When the aqueous cleavage of the Si-O bond of Si(OSiH3)2Cl-OSiH3 (a cluster model of SiO2) by water (helped by H3PO4) (3 further explicit waters, etchant at 1 mol/L, an alternative to the lowest path found, associative path) is calculated with PBE0-D3(BJ)/SMD//B3LYP-D4 (remark: this method missed its lab check; a structure keeps a stray imaginary mode), the free energy of activation ΔG_act (25 °C, max. rise from reactants or any prior minimum) is 78.6 kJ mol⁻¹.

When Au on Ga's site in wurtzite GaN (space group P63mc) (net spin 1 μB at charge -1 and 0 μB at charge -2) is calculated with DD-r²SCAN (remark: from an extrapolated curve; such barriers missed their lab check, and real ones can be far lower), the height of the crossing point above the initial-state minimum in the configuration coordinate diagram, hole capture at q = -2 is 2.31 eV.

When the reaction O-H* + Si(nPr)Cl3 → O-Si(nPr)Cl2* + HCl (Si(nPr)Cl3 = trichloro(propyl)silane) on amorphous Al2O3 with 7.2×10¹⁴ OH/cm² (1.11 nm² cell) is calculated with r²SCAN+rVV10 (remark: one patch of a glass that a learned potential made; other bonds change too; the slab has a lower form), the Si-O distance of the bond formed in the reaction, in the product geometry is 1.57 Å.

We ran RPBE ΔSCF on r²SCAN+rVV10 geometries on a surface Ru atom (bonded to 9 Ru, and to C of the adsorbate; level with the adsorbate-free surface's top heavy atom; one of 3 alike) beside the adsorbed product of the step NMe2* → NMe* + CH3* (earlier: NMe2 is adsorbed alone) on pristine Ru(0001) (coverage 0.99 per nm²) (remark: its lab check passed, but had no case like this; the product may have lower forms) and found that its Ru 3d5/2 binding energy (referenced to the Fermi level, calibrated to one measured line) is 279.81 eV and its Ru 3d5/2 BE shift from the substrate signal is -0.19 eV.

When gaseous CpH (name: cyclopentadiene) is calculated with r²SCAN-D4//ωB97X-D3(BJ), the AIE is 8.14 eV.

We ran RPBE//r²SCAN+rVV10 on a neutral P atom on Ge's site in Ge(110) surface covered with adsorbed chlorine (1.36 nm² cell) (remark: r2SCAN+rVV10 missed its lab check; includes the strain of a crowded layer) and found that its segregation energy from the 6th layer to the outermost layer, negative when segregation is favoured is -0.35 eV, its 6th-to-2nd-layer segregation energy, negative when segregation is favoured is -0.41 eV, its energy change on moving the atom from the sixth layer to the third layer is -0.26 eV, its E_seg, 6th → 4th layer (negative if favorable) is -0.05 eV and its segregation energy from the sixth atomic layer to the top atomic layer, with that site's Cl gone to the gas as ½ Cl2 (negative if favourable) is -0.64 eV.

When Cl at the Σ9 (221)[1-10] symmetric tilt grain boundary in fcc Ir (one solute atom per 0.89 nm²) is calculated with DFT-PBEsol (remark: only its sign in r2SCAN was checked against measurements), the change in ideal work of separation per segregant atom, Rice-Wang thermodynamic model, segregant at its most favourable site on either fracture surface (negative if embrittling) is -4.78 eV.

When the reaction SiH2Cl2(g) + H* → SiH2Cl* + HCl(g) (exchange with a surface group; the two bonds swap partners) at a surface Si atom on hydrogen-covered 4H-SiC(0001) (0.98 nm² cell) is calculated with rev-vdW-DF2//r²SCAN+rVV10 (remark: not checked against measurements), the ΔE_ads before reaction (negative if bound) is -0.20 eV, the reaction energy with both reactants and products at infinite separation is 1.04 eV, the energy of reaction from isolated reactants to adsorbed products, before any product desorbs is 0.83 eV and the ΔE_des of the gaseous product is 0.21 eV.

When Si (space group Fd-3m) (in shear on (001) along [100], other stresses relaxed) is calculated with DFT-r2SCAN (remark: past the first instability in r2SCAN), the stiffness of the softest long-wavelength acoustic mode at a shear strain of 24.5% is -2.2 GPa.

When a single O2 molecule in an interstitial position in amorphous 1:5 In-Zn oxide (at a site beside a void where it rests at charge -1 as a superoxide ion, with O bonded to Zn at 2.11 Å, Zn at 2.12 Å, and O bonded to Zn at 2.22 Å, Fermi level at the conduction band minimum, against O2 gas) is calculated with DFT-r2SCAN (remark: a learned potential made the glass; not checked against measurements, and a related check on crystals missed; without dispersion; one site in one model; in a larger cell the conduction band may take its electrons), the formation energy in charge state -2 is 0.96 eV.

We ran DFT-r2SCAN on an O atom (bonded to 2 Ga and 1 Zn; 3.90 Å from the defect) at interstitial H (charge -1; as H on metal; nearest metals Ga at 1.5 Å, Ga at 2.0 Å, Ga at 3.2 Å, Zn at 3.3 Å and Ga at 3.6 Å) in amorphous oxide of Ga and Zn in the atomic ratio 5:1 (remark: not checked against measurements; a learned potential made the glass; usually not the lowest form at this charge; includes a lasting rearrangement of the glass; without the cell's charged background, about 0.2 eV higher per unit of positive charge; with the core hole its sign may differ) and found that its initial-state ΔBE(O 1s) vs. the O mean in the defect-free film is 0.63 eV and its O 1s binding energy shift without final-state effects, relative to the same atom in the absence of the defect is 0.28 eV.

When an extra Ru atom in amorphous Ta2O5 (charge +2, Fermi level at mid-gap, mean over cells' lowest sites) is calculated with r²SCAN+rVV10 on r²SCAN geometries (remark: not checked against measurements; a learned potential made the glass), the solution energy referenced to bulk Ru is 1.04 eV and the incorporation energy relative to an isolated Ru atom is -5.63 eV.

When Zn at the Σ3 (112)[1-10] CTB in BCC Mo (substituting for Mo, 1.37 solute atoms per nm²) is calculated with LAK + Landauer transport (remark: the same calculation in r2SCAN missed its lab check on pure metals' clean boundaries; may not be converged), the added area-specific resistance vs. the undoped boundary is 0.088 fΩ m², the RA product is 0.764 fΩ m², the 1 − T̄ (T̄ = mean electron transmission probability) is 46.8 % and the Landauer conductance divided by cross-sectional area is 0.6129 ×10¹⁵ S/m².

We ran PBEsol at r²SCAN's lattice on P on Ga's site in beta-Ga2O3 (space group C2/m) (charge +2, at a 4-fold site of Ga, Cs symmetry, local vibrational mode: the 3rd highest of 4) (remark: its lab check passed, but had no case like this) and found that its harmonic vibrational wavenumber is 936 1/cm.

We ran harmonic transition-state theory on RPBE//rev-vdW-DF2 on the reaction EtCpH* → (EtCp)* + H* on Si-terminated CoSi2(111) (EtCpH: 1-ethylcyclopentadiene) and found that its 300 °C reverse rate constant per site at unit coverages, log10(k/s⁻¹) is 8.6 and its log10 of the reactive sticking coefficient at 300 °C is -11.0.

We ran HSE06 on r²SCAN geometries on an In atom (bonded to 6 O; 3.37 Å from the defect) at an O vacancy (charge +2; the missing O was bonded to 1 In, 1 Ga and 1 Zn; nearest metals In at 2.1 Å, Ga at 2.3 Å, Zn at 2.4 Å, In at 3.0 Å and In at 3.4 Å) in InGaZnO4 (amorphous) (remark: such values missed their lab check, which had only other elements; a learned potential made the glass) and found that its ¹¹⁵In NMR quadrupolar coupling parameter C_Q is -219 MHz.

When the electron-induced dipolar dissociation of gaseous C2F5COF into F⁻ and CF3CFCFO⁺ (parent molecule: pentafluoropropionyl fluoride) is calculated with PBE0-D3(BJ)//ωB97X-D3(BJ) (remark: not checked against measurements), the thermodynamic threshold (T = 0 K) is 11.46 eV.

When GaN:Cd (P6₃mc) with [Cd] = 9.2×10²⁰ cm⁻³ (2.08% of Ga sites) (periodic array of neutral dopants, at the undoped r2SCAN lattice, no spin-orbit coupling) is calculated with LAK on r²SCAN geometries (remark: not checked against measurements), the Fermi level depth below the valence band maximum (undoped host, rigid-band approximation, same hole concentration) is 0.133 eV and the density of states at E_F with the host bands unperturbed and E_F shifted to give the same hole concentration is 1.1e+22 per eV per cm³.

When the reaction N-H* + ZrCp(NMe2)3 → N-Zr(C5H5)(NMe2)2* + HNMe2 (first ligand exchange) on AlN(10-10) fully covered by NH2 on the top Al sites and H on the top N sites, one per site (0.93 nm² cell) is calculated with transition-state theory on ωB97M-V//r²SCAN+rVV10 (remark: r2SCAN+rVV10 missed its lab check on barriers), the base-10 logarithm of the rate constant (s⁻¹) at 100 °C, with the adsorbed state as the initial state is 0.2, the base-10 logarithm of the rate constant (s⁻¹) at 200 °C, with the adsorbed state as the initial state is 2.8, the base-10 logarithm of the rate constant (s⁻¹) at 300 °C, with the adsorbed state as the initial state is 4.5 and the base-10 logarithm of the rate constant (s⁻¹) at 400 °C, with the adsorbed state as the initial state is 5.6.

When dissociative electron ionisation of an isolated MoHF3 molecule giving neutral MoF3, H⁺ and 2 outgoing electrons is calculated with ωB97M-V//ωB97X-D3(BJ) (remark: not checked against measurements), the thermodynamic threshold (T = 0 K) is 15.89 eV.

When an N atom (in a molecule with no bond to the surface; bonded to 2 C and Si; accepting an H bond from O) of intact adsorbed SiMe3(NEt2) on a-SiO2 with OH coverage of 4.1 nm⁻² (coverage 0.69 per nm²) is calculated with HSE06 ΔSCF on r²SCAN+rVV10 geometries (remark: not checked against measurements; one small patch, and a learned potential made the glass; the surface is metastable, as it has a lower form; at best metastable, as a reacted form is lower), the core-level N 1s binding-energy shift (relative to N bonded to 2 C and Si in gaseous SiMe3(NEt2)) is 0.91 eV.

We ran DD-PBE0 on interstitial O in amorphous In-Ga oxide (In:Ga = 1:2) (at a site where it rests at charge 0 as a peroxide ion, with O bonded to Ga at 1.97 Å, Ga at 1.99 Å, and O bonded to Ga at 2.13 Å, In at 2.23 Å, Fermi level at the conduction band minimum, against ½O2) (remark: a learned potential made the glass; not checked against measurements, and a related check on crystals missed; a single hole may be bound too weakly; one site in one model) and found that its formation energy in charge state -1 is 0.23 eV.

When gaseous Ta(NtBu)H2 (name: (tert-butylimido)dihydridotantalum) is calculated with binary-encounter-Bethe (BEB) theory on Hartree-Fock orbitals with an ωB97M-V threshold (remark: not checked against measurements; Hartree-Fock's electronic state may differ from DFT's), the total cross section for ionization by electron impact at 50 eV is 17.6 Å², the total cross section for ionization by electron impact at 70 eV is 18.5 Å², the total cross section for ionization by electron impact at 100 eV is 17.8 Å², the total cross section for ionization by electron impact at 200 eV is 14.0 Å², the total cross section for ionization by electron impact at 500 eV is 8.18 Å² and the total cross section for ionization by electron impact at 1000 eV is 4.95 Å².

When interstitial Ag in monoclinic HfO2 (space group P21/c) (in the growth that favours it most, with chemical potentials relative to the elements of 0 eV for Ag) is calculated with r²SCAN with HSE06 band edges (remark: a lower state may be missing; not checked against measurements), the formation energy at the VBM for charge state +2 is 0.03 eV, the formation energy at the VBM for charge state +1 is 1.64 eV, the formation energy at the VBM for charge state 0 is 6.46 eV, the formation energy at the VBM for charge state -1 is 10.94 eV and the formation energy for E_F in the middle of the band gap is 4.48 eV.

When a Ga atom (bonded to 4 O at 1.80 to 1.89 Å) (the lower in coupling of 2 such) in amorphous InGaZnO_x (In/Ga/Zn molar ratio 2/3/1) (defect-free, quenched sample 1) is calculated with r²SCAN with semicore states (remark: such values missed their lab check; a learned potential made the glass), the quadrupole interaction constant C_Q of the ⁷¹Ga nucleus is 15.8 MHz.

We ran PW6B95-D3(BJ)//ωB97X-D3(BJ) on the gas-phase reaction MoO2Br2 + Si(OSiH3)3 → MoOBr2 + Si(O)(OSiH3)3 (second reactant: a molecular model of an E′ centre, which is a threefold Si with an unpaired electron; surface modeled: silica) (remark: not checked against measurements; the pair has a much lower bound form, so the molecule may stay on the site instead) and found that its ΔH_rxn at 298 K is 82.8 kJ mol⁻¹.

We ran r²SCAN+rVV10 with PBEsol's Born charges and ε∞ on Sr4Ti3O10 in the Ruddlesden-Popper structure with aluminum and niobium dopants on titanium sites (1 Al and 1 Nb in 2 formula units) (lowest arrangement found, stress-free, space group Cmmm, the ideal Ruddlesden-Popper cell's axes a ≤ b, single domain at 0 K and fixed strain) (remark: this method missed its lab check) and found that its ΔD/(ε_0 ΔE) along b between E = ±1 MV/cm is 74.5, its P_ind along b at 1 MV/cm is 6.51 μC/cm2 and its energy-storage density W at E = 1 MV/cm (E ∥ b) is 3.13 J/cm³.

When the reaction N-H* + HfCp(NMe2)3 → N-Hf(C5H5)(NMe2)2* + HNMe2 (HfCp(NMe2)3 = (cyclopentadienyl)tris(dimethylamido)hafnium) at a full inhibitor layer of acetylacetone (enol) (bound by Hacac + NH2* → C5H7O2* + NH3; 3.4 per nm²) on amorphous Si3N4, surface groups: 4.3 NH2/nm² + 4.3 NH/nm² (1.16 nm² cell) is calculated with r²SCAN+rVV10 (remark: not checked against measurements; from a constrained structure, not a true saddle; its edge-sharing tetrahedra may be unusually reactive; one patch of a glass that a learned potential made; the slab has a lower form), the E_TS relative to the separated reactants is 7.15 eV, the E_TS − E_IS, with the adsorbed state as initial state (IS) is 7.85 eV and the change in transition-state energy on inhibition, inhibited minus uninhibited, most favourable site on each surface is 7.63 eV.

We ran RPBE//rev-vdW-DF2 on the reaction Ni(Cp)* + O* → Ni(cyclo[CCHCHCHCH])* + OH* on Ni(111) and found that its reaction barrier referenced to the separately adsorbed reactants is 1.75 eV.

When solid Ga(C4H10O)Cl3 (SMILES of C4H10O: CCOCC) (molecular crystal, space group P21/c, 4 formula units per primitive cell, hypothetical packing copied from the Al analogue) is calculated with rev-vdW-DF2 (remark: this method missed its lab check on differences between like compounds; probably too high, as the crystal has no thermal expansion or disorder), the entropy change on sublimation at 298 K and 1 bar is 201 J/(mol K).

We ran one-shot HSE06 on r²SCAN+rVV10 orbitals and geometries on a free-standing (100) slab of monoclinic (P21/c) Hf0.5Zr0.5O2 with 6 cation layers (Hf and Zr in alternate planes, at +1.5% biaxial strain, bare) (remark: not checked against measurements; the k-mesh can miss a band edge) and found that its ionisation energy I (mean of top and bottom faces) is 8.28 eV, its electron affinity referenced to the mean vacuum level of the two surfaces is 3.20 eV and its calculated VBM–CBM gap (counting any surface states) is 5.08 eV.

When interstitial phosphorus in zinc blende InSb is calculated with DD-RSH-CAM + a hydrogenic model with r²SCAN's band mass (remark: an unsure finite-size correction; a lower state may be missing; spin-orbit coupling matters here, and is left out; this method missed its lab check), the (+1/0) defect level above the top of the valence band is 0.44 eV and the donor ionization energy (+1/0) is 0.00 eV.